According to HSE06 on r2SCAN geometries, an O atom (bonded to 1 In and 2 Ga; 3.08 Å from the defect) at interstitial H (charge -1; as H on metal; nearest metals Zn at 1.7 Å, In at 1.9 Å, Zn at 3.0 Å, Ga at 3.3 Å and Ga at 3.5 Å) in low-density a-InGaZnO<sub>4</sub> (ρ = 5.53 g/cm³) (remark: such values missed their lab check; a learned potential made the glass; usually not the lowest form at this charge) has a NQCC C_Q for ¹⁷O of -4.84 MHz.

According to HISS, extra H atom at an interstitial site near the amorphous SiO<sub>2</sub>/amorphous InGaZnO<sub>4</sub> interface (0.6 Å into a-SiO<sub>2</sub> from interface 2, q = +1: 1 O neighbors, q = -1: 1 In + 1 Zn neighbors, E<sub>F</sub> = E<sub>VBM</sub>(a-InGaZnO<sub>4</sub>), H<sub>2</sub> molecule reference) (remark: one site in one model; not checked against measurements) has a defect formation energy in charge state +1 of -3.69 eV.